DFT results

* Si(100)-(2×1), with one OH and one H on each dimer, and every OH on the same side of the row, N atom (in a molecule with no bond to the surface; bonded to H, N and C) of intact adsorbed benzotriazole, coverage 0.85 per nm²: r2SCAN on r2SCAN+rVV10 geometries (remark: the surface is metastable, as it has a lower form; less sure, as electrons probably drifted into a level that the hole pulls down) net Bader charge of the core-ionized nitrogen atom, core-hole charge included -1.02 e, Bader electrons gained by the adsorbate upon core-hole creation (overestimates the charge transfer) 0.12
* BN in F-43m, interstitial Br, in the lowest form on its migration path: DFT-PBEsol (remark: a rival form or path lies close; not checked against measurements) Ω_rel for q = -1 with EF at the valence-band maximum 26.5 Å^3, relaxation volume of the defect with charge -1, electron chemical potential at the CBM 26.1 Å^3
* hexagonal La₂O₃, pair made of N on the O site and a La vacancy defect, defect charge +1, O site with CN = 4, C1 point symmetry: DFT (r2SCAN) average distance between the defect N atom and 2 neighboring O atoms 1.372 angstrom, net integrated spin magnetization 1 Bohr magnetons
* a shorted capacitor of wurtzite Al0.67Sc0.33N (0001) between Ti-ended TiN(111) electrodes, 8 cation planes thick, ordered alloy with zigzag chains of the rarer cation, rock-salt TiN strained to fit the film, abrupt single-domain model, polarized from bottom to top, with one added H atom in the layer of cation plane 5 from the bottom, one per 55 Å², neutral cell, planes counted from the interface that the polarization points away from: r2SCAN+rVV10 (remark: not checked against measurements; the electrode is strained by up to 5.6%) electronic density of states D(EF) in cation layer 7 0.0049 per eV per cation, electronic density of states D(EF) in cation layer 8 0.016 per eV per cation
* nitrogen substituting for oxygen near the interface of amorphous HfO₂ on amorphous InGaZn₄O₇, d = 2.9 Å from interface 2 into a-InGaZn₄O₇, first shell 1 Ga / 3 Zn: hybrid DFT (HSE06) (remark: one site in one model; its depth differs with its charge) net spin moment of the cell at charge +5 0.00 Bohr magnetons, closest-neighbor bond length of the N atom, to O, charge state +5 1.220 angstrom, q_IAO(N), charge state +5 0.31 e
* LiF(100), ligand transfer F* + BF2Cl → Cl* + BF3, which hands Cl to a top Li atom (originally bonded to 5 F), 1.18 nm² cell: RPBE//r2SCAN+rVV10 (remark: not checked against measurements) adsorption energy E_ads prior to reaction, with negative values for exothermic adsorption -0.13 eV, E(adsorbed products) − E(separated reactants) 0.89 eV, ΔEr between separated reactants and separated products, surface in its lowest-lying structure found -0.10 eV
* decomposition of surface-bound CH₂NH to surface-bound CH₂ and NH on aluminum-terminated NiAl(100): optB88-vdW//rev-vdW-DF2 (remark: the same calculation in rev-vdW-DF2 missed its lab check) reaction barrier measured from the adsorbed reactant 1.35 eV, transition-state energy relative to the gas-phase reactant -1.54 eV
* wurtzite Al₀.₆₇Sc₀.₃₃N(0001) capacitor with short-circuited Pt(111) electrodes, 8 cation planes thick, ordered alloy with zigzag chains of the rarer cation, fcc Pt strained to fit the film, abrupt single-domain model, with Hf in place of all the outermost cations at its top interface, polarized toward the top interface, planes counted from the interface that the polarization points away from: r2SCAN+rVV10 (remark: not checked against measurements) electronic density of states D(EF) in cation layer 7 0.0029 per eV per cation, electronic density of states D(EF) in cation layer 8 0.092 per eV per cation
* indium gallium oxide (amorphous, 2 In per 1 Ga), O atom (bonded to 3 In and 1 Ga; 3.76 Å from the defect) at an O vacancy holding one H (charge -1; as H on metal; the missing O was bonded to 2 In and 1 Ga; nearest metals Ga at 1.9 Å, In at 2.1 Å, In at 2.3 Å, In at 3.2 Å and Ga at 3.3 Å): LAK on r2SCAN geometries (remark: such values missed their lab check; a learned potential made the glass; metals trap two of the electrons, and in HSE06 such forms are almost never as stable as charge +1) electric quadrupole coupling constant C_Q of the O-17 nucleus -1.27 MHz
* GaAs, pair made of antisite As on the Ga sublattice and a Ga vacancy defect, charge 0, spin 1/2, about C1 symmetry, nucleus: As with 4 Ga at 2.46 to 2.48 Å, 4.06 Å from the atom with the most spin: PBEsol on HSE06 geometries (remark: probably depends on the cell's size; the isotropic part lacks core polarization; in a test radical the isotropic part was over 25% off the all-electron value) A_iso(⁷⁵As) 13.0 MHz, axial hyperfine interaction parameter b for ⁷⁵As (where A∥ = a + 2b) 14.9 MHz
* Mn substituting for Si at the coincidence interface of tetragonal MoSi2(110) with Ta-terminated WC-type TaN(0001), one solute atom per 0.71 nm², matched at 4:9 surface cells, rotated by 0.1°, TaN strained by 2.8% and 2.5%: RPBE (remark: the same calculation in r2SCAN missed its lab check; an idealized interface, with no sites tried inside the TaN; the conductor would break within itself first) solute-induced change in the work of separation per solute atom in the Rice-Wang model, solute on the MoSi₂ side after fracture (negative = embrittling) -0.27 eV
* beta-Ga2O3 in C2/m, Be on Ga's site next to interstitial H, charge +1, spin 1/2, on the Ga site with 4 O at a mean 1.84 Å, about C1 symmetry, nucleus: Ga with 6 O at 1.91 to 2.11 Å, 2.11 Å from the atom with the most spin: DD-PBE0 on HSE06 geometries (remark: the isotropic part lacks core polarization) gallium-69 contact hyperfine constant -33.9 MHz, b(⁶⁹Ga) (axial hf term, A∥ = a + 2b) -0.38 MHz